Compound  Space group  Case  Theory  Remark  Result
monoclinic Sr2Ag2ZrS5(010) surface  C2/m  5.8 Å slab  HSE  -  conduction band minimum below the vacuum level 4.17 eV
ZrCuAl  P-6m2  -  WC  doubtful: it includes the strain energy of another functional's geometry  ΔEf -0.38 eV atom⁻¹
orthorhombic InAl4As3Sb2  Imm2  -  HSE  -  calculated electronic band gap 1.61 eV
monoclinic W2TiMoSe8  Cm  Ta-on-W substitution (Ta_W) (site 2 of 2), 1 out of 4  HSE06+D3(BJ)  -  energy of substitution -0.75 eV
orthorhombic GaAl2P3  C2221  -  MACE-MPA-0+D3(BJ) (machine-learned potential)  -  average volume per atom 20.2 Å^3/atom
HfZrTiNi4As4  Pm  -  SevenNet-0 (machine-learned potential)  -  average volume per atom 15.8 Å^3/atom
tetragonal Pd5Cu4(101) surface  I4/mmm  13.4 Å slab  HSE03  doubtful: it includes the strain energy of another functional's geometry  specific surface energy 1.51 J/m^2
Ti2NbPd8  C2/m  (001) surface, 12.0 Å film  GGA-PBEsol  -  density of states within about 0.2 eV of the Fermi energy 0.605 states/eV per atom
monoclinic Ta3Nb8(001) surface  C2/m  12.4 Å slab  r2SCAN+SOC  -  calculated electronic band gap 0.00 eV
rhombohedral TaCo2Ni(0001) surface  R-3m  18.5 Å slab  r²SCAN  -  net spin moment 0.27 μB/atom
A15 V3Sn  -  Sb-on-Sn substitution (Sb_Sn), 1 out of 8  TM  -  density of states within about 0.4 eV of the Fermi energy 1.286 states/eV per atom
monoclinic La2PtGa  P21/m  neutral N in an interstitial position (N_i), 32-atom supercell, referenced to the pure elements  optB88-vdW  doubtful: it includes the strain energy of another functional's geometry  energy of formation -1.61 eV
Y3InS  Cmcm  -  PET-OMat-S (machine-learned potential)  -  lowest ω_opt(Γ) (< 0 if imaginary) 67.22 cm⁻¹
hexagonal WTe2  P-6m2  two-dimensional (2D) nanosheet, 1 monolayer  HISS+SOC  -  conduction band minimum below the vacuum level 3.60 eV
monoclinic GaAl7N4P4  Cm  neutral N vacancy (V_N) (site 1 of 4), 48-atom simulation cell  GGA-PBEsol  doubtful: the moment doesn't fit the electron count, so bands are partly filled on this k-mesh  total magnetic moment per cell 0.813 μB; largest single-site spin moment (m_max) 0.036 μB
orthorhombic RbNa2AuO2  Pnnm  -  r2SCAN+SOC  -  calculated electronic band gap 2.35 eV